{"formula": "the aqueous cleavage of the Sn-N bond of SnF3-NHSn(OH)3 (a cluster model of the oxidised surface of a nitride of Sn) by F⁻", "case": "3 further explicit waters, etchant at 1 mol/L, a path on which the metal first binds the new group", "xc": "ωB97M-V/SMD//B3LYP-D4", "remark": "this method missed its lab check; a lower path may exist; the metal has fewer neighbors than in many solids, so may react far more easily than its film; the metal may hold too few waters; ωB97M-V's barriers on metals are below measured ones; forms with a further bridge, which can be much lower, were left out", "Gibbs energy barrier at 25 °C (largest rise from the reactants or any minimum reached first) [kJ/mol]": 105.5, "log10 of the Eyring rate per bond in s⁻¹ (25 °C, 1 mol/L of etchant)": -5.7}
{"formula": "Ti–O bond-breaking reaction in the etching of TiO2 by aqueous HF2⁻ with NH4⁺, modeled by the Ti(OH)3-OTi(OH)3 cluster", "case": "pathway via initial coordination of the entering group to the metal, an alternative to the lowest one located, 3 additional explicit waters, preassembled etchant at 1 mol/L", "xc": "ωB97M-V/C-PCM//B3LYP-D4", "remark": "this method missed its lab check; the metal has fewer neighbors than in many solids, so may react far more easily than its film; the metal may hold too few waters; ωB97M-V's barriers on metals are below measured ones; forms with a further bridge, which can be much lower, were left out", "Gibbs energy barrier at 25 °C (largest rise from the reactants or any minimum reached first) [kJ/mol]": 64.0}
{"formula": "H3PO4-assisted hydrolysis of the B-O bond in B(OH)F-OSi(OH)3 (a borosilicate glass cluster model) in aqueous solution", "case": "explicit solvation by 3 further H2O, 1 mol/L etchant, second pathway other than the lowest identified, proceeding associatively", "xc": "LC-ωPBE-D3(BJ)/SMD//B3LYP-D4", "remark": "this method missed its lab check", "Gibbs energy barrier at 25 °C (largest rise from the reactants or any minimum reached first) [kJ/mol]": 62.4}
{"formula": "cleavage by HF with H3PO4 of the Si–O bond of Si(NH2)(OH)2–OSiH3, a silicon oxynitride cluster, in aqueous medium", "case": "with 3 extra water molecules treated explicitly, 1 mol L⁻¹ preassembled etchant, via an associative pathway", "xc": "r2SCAN-D4/SMD//B3LYP-D4", "remark": "this method missed its lab check; probably overstates the barrier, as another protonated group would leave first", "Gibbs energy barrier at 25 °C (largest rise from the reactants or any minimum reached first, even off the path) [kJ/mol]": 54.6, "log10 of the Eyring rate per bond in s⁻¹ (25 °C, 1 mol/L of preassociated etchant)": 3.2}
{"formula": "aqueous cleavage of the Ge-Ge bond of Ge(OH)2-Ge on an edge of a ten-atom cage cut from germanium and capped with H, as on a (100) face (a cluster model of germanium) by water", "case": "direct mechanism in pure water, no adduct, 3 extra explicit H2O", "xc": "LC-ωPBE-D3(BJ)/SMD//B3LYP-D4", "remark": "this method missed its lab check; rough, as its top isn't a saddle; ωB97M-V's barriers for Ge and SiGe are far above those from measured etch rates", "Gibbs energy barrier at 25 °C (largest rise from the reactants or any minimum reached first) [kJ/mol]": 153.7, "log10 of the Eyring rate per bond in s⁻¹ (25 °C, in pure water)": -14.1}
{"formula": "the aqueous cleavage of the Si-N bond of Si(NH2)2(OH)-NH2 (a cluster model of silicon nitride) by F⁻ with NH4⁺", "case": "3 further explicit waters, etchant at 1 mol/L, its parts already together, associative path", "xc": "ωB97M-V/SMD//B3LYP-D4", "remark": "this method missed its lab check; ωB97M-V's Si-N barriers are far below those from measured etch rates", "Gibbs energy barrier at 25 °C (largest rise from the reactants or any minimum reached first) [kJ/mol]": 30.2, "log10 of the Eyring rate per bond in s⁻¹ (25 °C, 1 mol/L of preassociated etchant)": 7.5}
{"formula": "the aqueous cleavage of the Si-Ge bond of Si(OH)3-GeH3 (a cluster model of SiGe) by water (helped by NH3)", "case": "3 further explicit waters, etchant at 1 mol/L, associative path", "xc": "ωB97M-V/C-PCM//B3LYP-D4", "remark": "this method missed its lab check; ωB97M-V's barriers for Ge and SiGe are far above those from measured etch rates", "Gibbs energy barrier at 25 °C (largest rise from the reactants or any minimum reached first) [kJ/mol]": 58.5, "log10 of the Eyring rate per bond in s⁻¹ (25 °C, 1 mol/L of etchant)": 2.5}
{"formula": "the aqueous cleavage of the Sn-O bond of Sn(CH3)(OH)2-OSn(OH)2CH3 (a cluster model of a tin-oxo resist) by F⁻", "case": "3 further explicit waters, etchant at 1 mol/L, a path on which the metal first binds the new group", "xc": "r2SCAN-D4/SMD//B3LYP-D4", "remark": "this method missed its lab check; the metal has fewer neighbors than in many solids, so may react far more easily than its film; the metal may hold too few waters; ωB97M-V's barriers on metals are below measured ones; forms with a further bridge, which can be much lower, were left out", "Gibbs energy barrier at 25 °C (largest rise from the reactants or any minimum reached first) [kJ/mol]": 30.1, "log10 of the Eyring rate per bond in s⁻¹ (25 °C, 1 mol/L of etchant)": 7.5}
{"formula": "aqueous reaction of HF with B(OH)2-OSi(OH)3 (a model cluster for borosilicate glass) that breaks the B–O bond", "case": "4 added explicit waters, c(etchant) = 1 mol/L, associative path instead of the lowest path located", "xc": "ωB97M-V/SMD//B3LYP-D4", "remark": "this method missed its lab check", "Gibbs energy barrier at 25 °C (largest rise from the reactants or any minimum reached first) [kJ/mol]": 49.6}
{"formula": "aqueous cleavage of the Si-O bond of Si(CH=CH2)(CH3)2-OSiH3 (a cluster model of a silylated oxide or low-k film) by H3PO4", "case": "1 M etchant, +3 explicit H2O, direct reaction, no adduct formed", "xc": "ωB97M-V/C-PCM//B3LYP-D4", "remark": "this method missed its lab check", "Gibbs energy barrier at 25 °C (largest rise from the reactants or any minimum reached first) [kJ/mol]": 105.6, "log10 of the Eyring rate per bond in s⁻¹ (25 °C, 1 mol/L of etchant)": -5.7}
{"formula": "aqueous Ti–N bond cleavage by H2O2 (O–O bond intact) in the Ti(OH)3-NH2 cluster model of an oxidized titanium nitride surface", "case": "3 additional explicit water molecules, 1 M etchant, pathway in which the metal first binds the incoming group", "xc": "ωB97M-V/SMD//B3LYP-D4", "remark": "this method missed its lab check; the metal has fewer neighbors than in many solids, so may react far more easily than its film; the metal may hold too few waters; ωB97M-V's barriers on metals are below measured ones", "Gibbs energy barrier at 25 °C (largest rise from the reactants or any minimum reached first) [kJ/mol]": 41.1, "log10 of the Eyring rate per bond in s⁻¹ (25 °C, 1 mol/L of etchant)": 5.6}
{"formula": "the aqueous oxidation of the Si-Ge bond of SiH(GeH3)(OH)-GeH3 (a cluster model of SiGe) by ClO⁻", "case": "3 further explicit waters, etchant at 1 mol/L, an alternative to the lowest path found, multistep oxidation", "xc": "PBE0-D3(BJ)/SMD//B3LYP-D4", "remark": "this method missed its lab check; only the oxidant's O transfer was searched, and its Cl transfer may be much faster; ωB97M-V's barriers for Ge and SiGe are far above those from measured etch rates", "Gibbs energy barrier at 25 °C (largest rise from the reactants or any minimum reached first) [kJ/mol]": 39.6}